Calculated properties

With PBEsol, we obtain for a single F atom adsorbed on W(100) (remark: the same calculation in r2SCAN+rVV10 missed its lab check on barriers) an adatom migration barrier for hopping in the most favourable direction of 0.132 eV and an Ea for hopping along the second-fastest diffusion direction of 0.266 eV.
With LAK on r2SCAN geometries, we obtain for an H atom (neighbours In at 1.81 Å (which has 5 O); nearest O at 2.51 and 2.70 Å) at interstitial H (charge -1; as H on metal; nearest metals In at 1.8 Å, In at 2.6 Å, In at 2.9 Å, In at 3.0 Å and In at 3.1 Å) in a-InGaZnO (In:Ga:Zn = 10:1:1) (remark: such values missed their lab check, which had only other elements; a learned potential made the glass; the structure isn't a minimum in HSE06; usually not the lowest form at this charge) a nuclear quadrupole coupling constant C_Q of ²H of 0.050 MHz and an EFG tensor asymmetry of 0.04.
Calculations on Zr-site Ga (GaZr) in baddeleyite (zirconium oxide) with DD-RSH-CAM (remark: this method missed its lab check) yield a (−1/−3) transition level below the conduction band of 0.33 eV.
With RPBE on rescaled r2SCAN geometries, we obtain for a pair of substitutional manganese (replacing ruthenium) and interstitial nitrogen atoms in Ru (elemental ruthenium) (P63/mmc, No. 194) (cell with 96 lattice sites, defect–defect distance 4.26 Å, 1 bridging host atom, N 6-fold coordinated to Ru) (remark: not checked against measurements; the functionals find different magnetic states) a pair binding energy (positive when binding is favorable) of 0.015 eV.
With ωB97M-V//PBE0-D3(BJ), we obtain for the gas-phase reaction Cu(nacnac)(NH3) → Cu(nacnac) + NH3 (nacnac: N,N'-dimethyl-2,4-pentanediiminato) (remark: this method missed its lab check) a Gibbs free energy change of the reaction at 500 K and 1 bar of 5 kJ/mol and a Gibbs free energy change of the reaction at 700 K and 1 bar of -22 kJ/mol.
Calculations on W on the Sc site at the Σ11 (113)[1-10] symmetric tilt grain boundary in L1_2 Al3Sc (1 solute atom per 1.11 nm²) with PBEsol (remark: not checked against measurements) yield an energy change on moving the solute from a substitutional site in bulk Al3Sc to the most stable segregation site of -0.81 eV.
Calculations on the Zr-Zn pair (ZrAl–ZnAl) in wurtzite aluminium nitride (charge +1, spin 1/2, about Cs symmetry, nucleus: Al with 4 N at 1.87 to 1.90 Å, 1.9 Å from the atom with the most spin) with HSE06 (remark: the isotropic part lacks core polarization) yield a smallest-magnitude principal value of the ²⁷Al hyperfine tensor of -22.3 MHz, an intermediate-magnitude principal component of A(²⁷Al) of -25.1 MHz and a principal ²⁷Al hyperfine coupling of largest magnitude of -25.8 MHz.
With r2SCAN+rVV10, we obtain for the reaction Sn(CH3CN)2* + 4 F* → Sn vacancy + SnF4(CH3CN)2(g) at a top Sn atom (originally bonded to 6 F) on (001) surface of SnF4 (1.65 nm² surface cell) (remark: not checked against measurements; a state may be metastable) a ΔE_des of the etch product of 4.84 eV.
Calculations on an N vacancy near the interface of Al2O3 on GaN(0001) (6.2 Å into the GaN from interface 2, the N face, (000-1), of GaN against Al2O3) with HISS (remark: one site in one model; the same calculation in HSE06 missed its lab check) yield a Fermi level position above the GaN VBM where the stable charge state changes between +3 and +1 of 0.79 eV, a Fermi level position above the GaN VBM where the stable charge state changes between +1 and 0 of 3.52 eV and a Fermi level position above the GaN VBM where the stable charge state changes between 0 and -1 of 3.61 eV.
With B3LYP-D4/C-PCM, we obtain for the second transition state in the aqueous cleavage of the Si-O bond of Si(OH)3-OSO2OH (a cluster model of SiO2 in sulfuric acid) by H3PO4 with H3O⁺ (3 further explicit waters, etchant at 1 mol/L, its parts already together, associative path; at this point: H transfer) an interatomic distance r(Si-O) for the bond to the departing group of 1.692 Å and an imaginary frequency magnitude of 404 cm^-1.
With DD-RSH-CAM, we obtain for Ga-site As (AsGa) in GaAl3P4 (P-43m, No. 215) (ordered alloy) a (+2/+1) double donor level above the valence band of 1.04 eV, a (+2/+1) double donor level below the conduction band of 1.42 eV, a (+1/0) donor level above the valence band of 1.48 eV and a (+1/0) donor level below the conduction band of 0.98 eV.
With r2SCAN, we obtain for a Zn atom (neighbours O at 1.95, 1.98 and 2.05 Å; H at 1.70 Å; nearest metal In at 3.03 Å; 1.7 Å from the defect) at an O vacancy holding one H (charge -1; as H on metal; the missing O was bonded to 1 In and 3 Zn; nearest metals Zn at 1.5 Å, Zn at 1.9 Å, In at 2.2 Å, Zn at 2.7 Å and Zn at 2.9 Å) in amorphous In-Zn oxide (In:Zn = 1:3) (remark: such values missed their lab check; a learned potential made the glass; it may ionize in a larger cell; metals trap two of the electrons, and in HSE06 such forms are almost never as stable as charge +1) a ⁶⁷Zn quadrupole coupling constant (C_Q) of 27.1 MHz and an EFG tensor asymmetry of 0.17.
Calculations on the vacancy-Ag pair (VO–AgZn) in wurtzite zinc monoxide (P63mc, No. 186) (charge 0, spin 1/2, about Cs symmetry, nucleus: O with 4 Zn at 1.94 to 2.01 Å, 4.06 Å from the atom with the most spin, mean of 2 alike) with HSE06 (remark: this charge is never the stable one) yield a site-projected net spin of p character (PAW sphere) of 0.021 electrons.
With CCSD(T)//ωB97X-D3(BJ), we obtain for gaseous FeH(CO)3 (name: tricarbonylhydridoiron) (remark: not checked against measurements; a ground state's spin is unsure; spin-contaminated) an AEA of 1.74 eV and a first VDE of the corresponding monoanion of 2.85 eV.
Calculations on a self-supporting film (orientation (0001), thickness 5.1 nm) of Ti (titanium) (P63/mmc, No. 194) (22-layer slab) with RPBE on rescaled r2SCAN geometries (remark: functionals differ widely on its moments) yield a maximum atomic magnetic moment of 0.71 μB, a lowest signed atom-resolved magnetic moment (positive along the largest moment) of -0.71 μB and a sum of local magnetic moments per 22-atom cell of 0.00 μB.
With HSE06, we obtain for Ga-site Co (CoGa) in InGaZnO4 (indium gallium zinc oxide) (P2/m, No. 10) (Ga and Zn ordered in rows, charge -1, spin 3/2, about Cs symmetry, nucleus: Co with 5 O at 2.00 to 2.26 Å, part of the defect and with the most spin) (remark: transition-metal guests' couplings missed their lab check; the orbital term is left out, and may be large) a ⁵⁹Co principal A value of smallest magnitude of -144 MHz, a ⁵⁹Co principal hyperfine coupling constant (second largest in magnitude) of -146 MHz, a ⁵⁹Co A-tensor principal component (largest in magnitude) of -182 MHz and a core contribution to the ⁵⁹Co Fermi-contact hyperfine constant of -232 MHz.